Computed values

Crystal, Case, Functional, Remark, ⁶⁷Zn quadrupolar coupling constant C_Q [MHz]
Ga-Zn-O in the amorphous phase (Ga:Zn at. ratio 1:5), "Zn atom (bonded to 4 O at 1.91 to 2.04 Å), quenched structure 4, no defects", r2SCAN with semicore states, such values missed their lab check; a learned potential made the glass, 22.7